Simulation summary

Compound, Symmetry, System, Functional, Remark, Result
tetragonal hafnium oxide, -, substitutional Y impurity at the Hf site, HSE, -, Y dopant offset from the lattice site at q = +1 0.11 Å
amorphous oxide of In and Zn in the atomic ratio 1:5, -, "In atom (bonded to 6 O at 2.15 to 2.30 Å), quenched sample no. 6, free of defects", HSE06 on r2SCAN geometries, "such values missed their lab check, which had only other elements; a learned potential made the glass", ¹¹⁵In NMR quadrupolar coupling parameter C_Q 147 MHz
an adlayer of P(CH3)3 on Al/Cu-terminated η2-CuAl(001) (axes b < c < a), -, 1.23 nm² cell, rev-vdW-DF2, -, work function of the adsorbate-covered surface at 3.2 per nm² 1.89 eV; average Bader charge per adsorbate at a coverage of 3.2 nm⁻² -0.13 e
zincblende indium phosphide, F-43m, "substitutional Sr impurity at the In site, -1 charge state, 1 × 10²⁰ defects per cm³, excluding phonon scattering by free carriers", r2SCAN + T-matrix and Boltzmann transport, this method missed its lab check on dopants that give free carriers; the defect's scattering is probably a little low, phononic thermal conductivity kph at 200 K 28.6 W m⁻¹ K⁻¹; phononic thermal conductivity kph at 400 K 16.6 W m⁻¹ K⁻¹; phononic thermal conductivity kph at 600 K 11.6 W m⁻¹ K⁻¹
SrTiO3–CaTiO3 perovskite superlattice with (001) orientation, -, "1 and 3 cation planes in turn, stress-free, space group Pmc21, pseudocubic axes a ≤ b, single domain at 0 K and fixed strain", GGA-PBEsol, the same calculation in r2SCAN+rVV10 missed its lab check; omits the quantum motion that keeps real SrTiO3 non-polar, secant permittivity along the layer normal between ±1 MV/cm 198; dielectric polarisation induced along the layer normal by a 1 MV cm⁻¹ field 17.47 μC/cm2; energy stored per unit volume at 1 MV/cm along the layer normal 6.12 J/cm³
SiH2CH3 adsorbed on Si-terminated NbSi2(10-12) precovered with 6.5 Br per nm², -, A = 1.53 nm², optB88-vdW//rev-vdW-DF2, the same calculation in rev-vdW-DF2 missed its lab check on clean surfaces; the surface itself rearranges, "formation energy E_f with respect to gaseous CH4, SiH4 and H2 0.10 eV; adsorption energy relative to that on the clean surface (positive = destabilized) 0.74 eV"
iodine-doped P6₃mc ZnO with 1.39% substitution on the oxygen sublattice (5.9×10²⁰ dopant atoms/cm³), -, "neutral dopants arranged periodically, fixed undoped r2SCAN cell, without spin-orbit interaction", LAK on r2SCAN geometries, not checked against measurements, Fermi energy measured from the bottom of the conduction band in the dopant-free host with as many added electrons and a uniform neutralizing background 0.836 eV
In–As bond cleavage in InCl2(H2O)-AsH2 (a cluster model of InAs) by OH⁻ in aqueous solution, -, "hydrolytic pathway, 1 M etchant, 3 added explicit waters", ωB97M-V/SMD//B3LYP-D4, "this method missed its lab check; in ωB97M-V/SMD it lies below a neighboring minimum, so is no barrier from that side; includes the metal's uptake of water; the metal may hold too few waters", G(TS2) − G(separated reactants) for the In–As bond-breaking step at 25 °C 4.5 kJ mol⁻¹
"SiH2I2 on the rutile TiO2 (110) surface, bare", -, "coverage 0.87 per nm², reacted: split into SiH2I (on O and Ti) and I (on Ti), 1 I-Si bond opened", ωB97M-V//r2SCAN+rVV10, not checked against measurements; depends on the slab's thickness; other products may be lower, reactive adsorption energy from the gas (negative if exothermic) -2.39 eV
2H-MoS2, P63/mmc, "C on S's site next to Ti on Mo's site, 2H polytype, at the measured lattice, charge 0, Cs symmetry, local vibrational mode: the 2nd highest of 3", GGA-PBEsol, -, harmonic vibrational frequency 590 1/cm
O interstitial near the amorphous ZrO2/amorphous Al2O3 interface, -, "4.3 Å into amorphous ZrO2 from interface 1, bonded to 1 O + 2 Zr at charge +2 and to 3 Zr at charge -2", HSE, one site in one model; this method missed its lab check, "a_iso (17O, atom with the most spin, q = -1) -60.7 MHz"
the aqueous cleavage of the Si-O bond of SiF3-OSiH3 (a cluster model of SiO2) by OH⁻, -, "no further explicit waters, etchant at 1 mol/L, associative path", ωB97M-V/C-PCM//B3LYP-D4, "this method missed its lab check; with so few waters the separated reactants lie too high, so the etchant seems too reactive", "G_rel of the reactant complex (RC) at 25 °C, with the infinitely separated reactants set to zero 16.7 kJ mol⁻¹; relative Gibbs energy of the intermediate adduct (25 °C, separated reactants taken as zero) -164.0 kJ mol⁻¹; Gibbs free energy of TS2 (Si–O bond cleavage with H transfer) relative to the separated reactants at 25 °C -69.8 kJ mol⁻¹; G(product complex) − G(separated reactants) at 25 °C -116.6 kJ mol⁻¹"